## the gas-phase dissociative electron attachment e⁻ + CuCp(OH) → Cu(OH) + Cp⁻
CCSD(T)//ωB97X-D3(BJ) results
remark: not checked against measurements
thermodynamic threshold energy at 0 K: 0.44 eV

## α-Al2O3, C_Al–V_O, total spin moment of 2 μB in the -1 charge state and 1 μB in the -2 charge state
DD-r2SCAN results
remark: the same atoms are lower as another defect; it has rearranged away from the named sites
ΔQ (-1/-2): 1.56 amu^½ Å
maximum atomic displacement between charge states -1 and -2: 0.26 Å